First-principles data

| crystal | space group | case | theory | remark | result |
|---|---|---|---|---|---|
| Ga₃PSe₃(010) surface | Pmn2₁, no. 31 | - | r2SCAN+rVV10 | - | ionization potential 5.60 eV |
| MAX-phase GaTi₂C | - | - | r2SCAN, from the Fermi surface | - | mean plasma frequency 3.88 eV |
| HfSrGeO₅ | C2/c, no. 15 | - | HSE06 | - | calculated least direct gap 5.51 eV |
| calcium germanide (Ca₂Ge) | Pnma, no. 62 | - | a fit to the RPA's screening (on r2SCAN's bands) | - | inverse range of the screening 1.17 Å⁻¹ |
| W-Cr compound W₇Cr | R3̄m, no. 166 | - | the bands' velocities (r2SCAN, with PBEsol's spin-orbit correction) | - | plasma energy in r2SCAN, with any correction for spin-orbit coupling 5.83 eV |
| Sc5Zn2Sb | I4/mcm | - | r2SCAN, intrinsic part, bands filled at 300 K | - | spin Hall conductivity in r2SCAN with the spin along its own flow 4 ħ/e S/cm; spin Hall conductivity in r2SCAN -16 ħ/e S/cm |
| Sn₂Zn₂SbP₃ | C2, no. 5 | - | r2SCAN+rVV10 | - | density 4.98 g/cm³; energy above competing phases 32 meV/atom; cohesive energy 3.15 eV/atom |
| GaSi₂P | R3m, no. 160 | - | a thermal average over PBEsol's bands (fitted to HSE06's, with spin-orbit coupling) | - | holes' conductivity mass on HSE06's bands 0.407 mₑ |
| Ca2Ge3O8 | C2/m | - | a thermal average over PBEsol's bands (fitted to HSE06's) | - | electrons' conductivity mass on HSE06's bands 0.394 mₑ |
| GeSi7 | P-43m | - | r2SCAN+rVV10 | - | lattice thermal conductivity in its best direction at 300 K by the Boltzmann equation in r2SCAN 67.48 W/(m K) |
| rhombohedral BiFeO3 | R3c | - | r2SCAN+U | - | shear modulus 45.1 GPa; Young's modulus 119 GPa |
| Ba3LaAu4 | P4/mmm | - | the bands' velocities (r2SCAN, with PBEsol's spin-orbit correction) | - | plasma energy in r2SCAN 3.81 eV |
| niobium palladium silicide (NbPdSi) | Pnma, no. 62 | (001)-oriented surface | r2SCAN | - | surface energy 2.37 J/m² |
| samarium magnesium manganese silicide (Sm₃MgMn₄Si₄) | P4mm, no. 99 | - | r2SCAN | - | density 5.74 g/cm³; energy above competing phases 62 meV/atom; states at Fermi level 0.46 per eV per atom |
| SiSeS(201̄) surface | C2/m, no. 12 | - | r2SCAN+rVV10 | - | surface energy 0.13 J/m² |
| Sc₃AsSe₂ | P3̄m1, no. 164 | - | isotropic Eliashberg theory in r2SCAN | - | superconducting temperature by isotropic Eliashberg theory 1.1 K |
| fluorite-type YbF₂ | - | - | Boltzmann equation in r2SCAN | without scattering by electrons | ratio of the best direction's lattice thermal conductivity to the worst's at 300 K by the Boltzmann equation in r2SCAN 1.00; lattice thermal conductivity in its worst direction at 300 K by the Boltzmann equation in r2SCAN 4.58 W/(m K); mean lattice thermal conductivity in r2SCAN at 300 K 4.58 W/(m K) |
| ZnN₆ | C2, no. 5 | - | G0W0@r2SCAN, with spin-orbit coupling where it matters, averaged at 300 K, over all directions | - | mean hole mass by G0W0 2.33 mₑ |
| Ti₃CBi | Cmcm, no. 63 | - | r2SCAN+rVV10 | - | shear modulus 60 GPa; Young's modulus 156 GPa |
| La-Al compound La₂Al₁₇ | R3̄m, no. 166 | compare: mixture | BEEF-vdW | - | formation energy in BEEF-vdW -0.172 eV per atom; spread of the formation energy over BEEF-vdW's ensemble 0.028 eV per atom; spread of the energy above the mixture of its competing phases 10 meV per atom; share of the ensemble in which it lies below the mixture of its competing phases 1 % |
| rubidium tin oxide (Rb₄SnO₃) | Pbca, no. 61 | - | HSEsol | - | calculated least direct gap 2.91 eV; calculated band gap with spin-orbit coupling 2.87 eV; density 4.45 g/cm³; energy above competing phases 6 meV/atom |
| Mg-Ag compound Mg₂Ag | I4/mmm, no. 139 | (105)-oriented surface | r2SCAN | - | surface energy 0.87 J/m² |
| Li-Mg-In compound Li₅MgIn₂ | R3̄m, no. 166 | - | PBEsol | - | resistivity at 300 K of a square wire 8 nm wide 23.0 μΩ cm |
| strontium magnesium fluoride (SrMgF₄) | Cmc2₁, no. 36 | - | HSE06 | - | calculated least direct gap 9.25 eV |
| iron aluminum germanide (Fe₈Al₂Ge) | C2/m, no. 12 | - | r2SCAN | - | net moment 1.83 μB per atom |
| gallium selenide (Ga₃Se₄) | P4̄3m, no. 215 | - | r2SCAN+rVV10, for the best-conducting or the mean polarisation | - | energy of the lowest plasmon for the best-conducting or the mean polarisation 1.38 eV |
| LaZr4Se8 | R-3m | - | r2SCAN | - | density 5.34 g/cm³; energy above competing phases 12 meV/atom; cohesive energy 5.34 eV/atom; states at Fermi level 0.36 per eV per atom |
| ErMn2B6 | Immm | - | r2SCAN | - | density 7.01 g/cm³; energy above competing phases -1 meV/atom; states at Fermi level 0.19 per eV per atom |
| strontium vanadium oxide (Sr₃V₂O₈) | R3̄m, no. 166 | - | a calculation of effective masses (r2SCAN on HSE06's structure, without spin-orbit coupling) | - | distance from the electrons' edge to the other spin's 0.00 eV; electrons' distance to the next band at their edge 0.44 eV; holes' least distance to the next band, among the states near their edge 0.00 eV; hole mass in the lightest direction 2.79 mₑ; hole mass in the heaviest direction 3.22 mₑ; distance from the holes' edge to the other spin's 0.00 eV |
| Sr3Ga2O6 | R-3m | - | HSE06 | - | calculated least direct gap 4.46 eV |
| gadolinium vanadium boride (GdVB₄) | Pbam, no. 55 | - | PBEsol, harmonic | - | lowest optical phonon at Γ (negative if imaginary) by PBEsol 121 cm⁻¹; highest phonon at Γ without the LO shift by PBEsol 874 cm⁻¹; lowest phonon among the waves that double the cell (negative if imaginary) by PBEsol 75 cm⁻¹; most imaginary phonon (negative, or 0 if there is none) by PBEsol 0 cm⁻¹; top of the phonon spectrum by PBEsol 883 cm⁻¹; mean phonon frequency by PBEsol 478 cm⁻¹ |
| Ru8Rh | I4/mmm | - | r2SCAN | - | net moment 0.00 μB per atom |